Simulation summary

r2SCAN run on Ga4Ta5 [No. 193] finished: Drude plasma frequency = 2.85 eV, RMS Fermi velocity = 4.21 ×10⁵ m/s, resistivity–mean free path product (ρλ) = 27.0 ×10⁻¹⁶ Ω m², minimum plasma frequency = 2.63 eV, plasma frequency along the direction where it is highest = 3.25 eV, ρ × λ (best axis) = 23.3 ×10⁻¹⁶ Ω m²